First-principles data

Q: What does r²SCAN give for Rh4RuMn (P4/mmm)?
A: The 11 component of the elastic stiffness tensor in Voigt notation is 483 GPa, the 12 component of the elastic stiffness tensor in Voigt notation is 90.0 GPa, the 13 component of the elastic stiffness tensor in Voigt notation is 169 GPa, the 33 component of the elastic stiffness tensor in Voigt notation is 369 GPa, the 44 component of the elastic stiffness tensor in Voigt notation is 179 GPa and the 66 component of the elastic stiffness tensor in Voigt notation is 113 GPa.

Task: estimate the r²SCAN result for Na2B2S5 (Pnma).
Answer: 44 component of the elastic stiffness tensor in Voigt notation 3.3 GPa, 55 component of the elastic stiffness tensor in Voigt notation 17.1 GPa and 66 component of the elastic stiffness tensor in Voigt notation 3.0 GPa

Q: What does r²SCAN give for Pt2Mg3Ca2 (C2/m)?
A: The 44 component of the elastic stiffness tensor in Voigt notation is 40.2 GPa, the 55 component of the elastic stiffness tensor in Voigt notation is 26.8 GPa, the 66 component of the elastic stiffness tensor in Voigt notation is 31.6 GPa, the 15 component of the elastic stiffness tensor in Voigt notation is 2.0 GPa, the 25 component of the elastic stiffness tensor in Voigt notation is 3.1 GPa and the 35 component of the elastic stiffness tensor in Voigt notation is 7.9 GPa.

Task: estimate the r2SCAN+rVV10 result for S2Br2 (Aea2).
Answer: 11 component of the elastic stiffness tensor in Voigt notation 22.3 GPa, 12 component of the elastic stiffness tensor in Voigt notation 7.5 GPa, 13 component of the elastic stiffness tensor in Voigt notation 10.3 GPa, 22 component of the elastic stiffness tensor in Voigt notation 15.2 GPa, 23 component of the elastic stiffness tensor in Voigt notation 4.4 GPa and 33 component of the elastic stiffness tensor in Voigt notation 17.6 GPa

Task: estimate the r2SCAN+rVV10 result for C10H9NO6Zn (P-1).
Answer: 24 component of the elastic stiffness tensor in Voigt notation 7.5 GPa, 25 component of the elastic stiffness tensor in Voigt notation -3.2 GPa, 26 component of the elastic stiffness tensor in Voigt notation -6.4 GPa, 34 component of the elastic stiffness tensor in Voigt notation 25.2 GPa, 35 component of the elastic stiffness tensor in Voigt notation 7.0 GPa and 36 component of the elastic stiffness tensor in Voigt notation -2.0 GPa

Task: estimate the r2SCAN+rVV10 result for SnHPO3 (Cc).
Answer: 46 component of the elastic stiffness tensor in Voigt notation -0.7 GPa

Q: What does r2SCAN+rVV10 give for GaInTe3 (Cc)?
A: The 44 component of the elastic stiffness tensor in Voigt notation is 10.4 GPa, the 55 component of the elastic stiffness tensor in Voigt notation is 17.2 GPa, the 66 component of the elastic stiffness tensor in Voigt notation is 17.3 GPa, the 15 component of the elastic stiffness tensor in Voigt notation is 7.6 GPa, the 25 component of the elastic stiffness tensor in Voigt notation is -5.0 GPa and the 35 component of the elastic stiffness tensor in Voigt notation is 3.7 GPa.

Task: estimate the r²SCAN result for Mg6CaBa5 (Immm).
Answer: 11 component of the elastic stiffness tensor in Voigt notation 37.6 GPa, 12 component of the elastic stiffness tensor in Voigt notation 13.7 GPa, 13 component of the elastic stiffness tensor in Voigt notation 1.7 GPa, 22 component of the elastic stiffness tensor in Voigt notation 25.2 GPa, 23 component of the elastic stiffness tensor in Voigt notation 14.6 GPa and 33 component of the elastic stiffness tensor in Voigt notation 36.6 GPa

Task: estimate the r²SCAN result for Ni4TiMg (F-43m).
Answer: 11 component of the elastic stiffness tensor in Voigt notation 254 GPa, 12 component of the elastic stiffness tensor in Voigt notation 132 GPa and 44 component of the elastic stiffness tensor in Voigt notation 101 GPa

Task: estimate the r2SCAN+rVV10 result for InScMgBr6 (P312).
Answer: 11 component of the elastic stiffness tensor in Voigt notation 43.0 GPa, 12 component of the elastic stiffness tensor in Voigt notation 20.3 GPa, 13 component of the elastic stiffness tensor in Voigt notation 14.8 GPa, 33 component of the elastic stiffness tensor in Voigt notation 17.8 GPa, 44 component of the elastic stiffness tensor in Voigt notation 8.9 GPa and 15 component of the elastic stiffness tensor in Voigt notation -5.5 GPa

Task: estimate the r²SCAN result for Au2PtRh (P4mm).
Answer: 11 component of the elastic stiffness tensor in Voigt notation 286 GPa, 12 component of the elastic stiffness tensor in Voigt notation 126 GPa, 13 component of the elastic stiffness tensor in Voigt notation 170 GPa, 33 component of the elastic stiffness tensor in Voigt notation 228 GPa, 44 component of the elastic stiffness tensor in Voigt notation 50.8 GPa and 66 component of the elastic stiffness tensor in Voigt notation 48.7 GPa

Task: estimate the r²SCAN result for Ca2Ag3Al4Sn (P-4m2).
Answer: 11 component of the elastic stiffness tensor in Voigt notation 103 GPa, 12 component of the elastic stiffness tensor in Voigt notation 37.1 GPa, 13 component of the elastic stiffness tensor in Voigt notation 55.9 GPa, 33 component of the elastic stiffness tensor in Voigt notation 99.2 GPa, 44 component of the elastic stiffness tensor in Voigt notation 28.1 GPa and 66 component of the elastic stiffness tensor in Voigt notation 30.2 GPa